First-principles data

Q: What does HSE06 give for the point defect Moᵢ in tetragonal ordered In₀.₅Al₀.₅P (No. 115) (remark: a lower state may be missing; this method missed its lab check on levels)?
A: The zero-phonon line energy E_ZPL for capture of a hole by the defect with charge 0 is 1.19 eV, the lattice relaxation energy for hole capture by the 0 charge state is 0.19 eV, the mean energy of the phonons coupled to hole capture by a centre of charge 0 is 32 meV, the lower bound on the HR factor for hole capture at charge 0 is 5.8, the classical NMP hole-capture barrier (initial charge state 0) is 1.36 eV and the vertical emission energy for radiative hole capture by the 0 state is 1.01 eV.

Q: What does r2SCAN give for interstitial Ru in 4H-SiC (P63mc) (net spin 0 μB at charge +2 and 1 μB at charge +1) (remark: the carrier changes its orbital on the way; such barriers missed their lab check, and real ones can be far lower)?
A: The ΔEb for e⁻ capture (Marcus), initial charge state +2 is 0.33 eV, the classical hole trapping barrier from configuration-coordinate potential energy curves, defect charge +1 before capture is 0.82 eV and the hole capture barrier from Marcus theory (initial charge state +1) is 1.62 eV.

Task: estimate the r²SCAN on HSE06 geometries result for the point defect Ni_Zr in baddeleyite (zirconia) (charge +2, spin 1, about C1 symmetry, nucleus: Ni with 6 O at 1.84 to 2.00 Å, part of the defect, 1.92 Å from the atom with the most spin) (remark: transition-metal guests' couplings missed their lab check; a lower, rearranged state exists; much of the isotropic part may be the PAW potential's error; the orbital term is left out, and may be large).
Answer: isotropic ⁶¹Ni hyperfine interaction 9.35 MHz

Q: What does HSE06 give for the Hf_Al-O_N associate in 2H-aluminum nitride (charge +1, spin 1/2, about C1 symmetry, nucleus: O with 3 Al at 1.86 to 2.02 Å and 1 Hf at 2.13 Å, part of the defect, 2.13 Å from the atom with the most spin)?
A: The a_iso(¹⁷O) is -71.0 MHz, the ¹⁷O dipolar hyperfine coupling T (A∥ = a_iso + 2T) is -10.2 MHz, the nuclear quadrupole coupling constant of ¹⁷O is -1.52 MHz, the ηQ is 0.58, the atomic spin population (Voronoi partitioning) is 0.093 electrons and the l = 0 projected spin population in the atom's PAW sphere is 0.007 electrons.